First-principles data

We ran r²SCAN on the (100) surface of Ti2Mo3 (space group C2/m) (19.0 Å film) and found that its average nearest-neighbor distance is 2.626 Å, its height difference between the highest and lowest nuclei in the film is 17.55 Å and its closest atom–atom distance is 2.489 Å.
When the Hg2Zn3Te5 (11-20) surface (space group #160) (4.4 Å thick film) is calculated with HSE, the average nearest-neighbor distance is 2.622 Å, the height difference between the highest and lowest nuclei in the film is 2.937 Å and the closest atom–atom distance is 2.579 Å.
When a (11-20) film of FrCrSe2 (roughly 8 angstroms thick, using the ordered phase's crystallographic axes, outermost francium atoms replaced by sodium) is calculated with GGA-PBEsol, the average nearest-neighbor distance is 2.657 Å, the thickness d from the bottommost to the topmost atom is 5.757 Å and the distance from a substituted site to the nearest host atom in the film is 3.328 Å.
When the La2Rh2In (100) surface (space group #127) (11.4 Å thick film) is calculated with r²SCAN, the average nearest-neighbor distance is 2.718 Å, the height difference between the highest and lowest nuclei in the film is 10.48 Å and the closest atom–atom distance is 2.632 Å.